PBEsol ΔSCF on r²SCAN+rVV10 geometries run on β-Si3N4(0001) with 6.0 NH2 and 6.0 NH per nm², surface N atom (bonded to H and Si, and to B of the adsorbate; donating an H bond to N; level with the adsorbate-free surface's top heavy atom) beside the adsorbed product of the step N-H* + BCl3 → N-BCl2* + HCl, coverage 0.67 per nm² (remark: its lab check passed, but had no case like this; the product may have lower forms) finished: N 1s BE (vs. E_vac of the adsorbate-free surface, one-point calibration to experiment) = 402.02 eV, N 1s CLS relative to the substrate component = 1.47 eV
PBEsol ΔSCF on r²SCAN+rVV10 geometries run on silanol-terminated SiO2 (α-cristobalite, (101) face) with 4.9 single ≡Si–OH sites per nm², N atom (in C6H17HfN2O2; bonded to 2 C and Hf; one of 2 alike) of the adsorbed product of the step O-Hf(NEtMe)3* + H2O2 → O-Hf(NEtMe)2(OOH)* + HNEtMe (earlier: Hf(NEtMe)4 binds at O-H and loses NEtMe as HNEtMe), θ = 0.61 nm⁻² (remark: its lab check passed, but had no case like this; the product may have lower forms) finished: N 1s BE (vs. E_vac of the adsorbate-free surface, one-point calibration to experiment) = 403.02 eV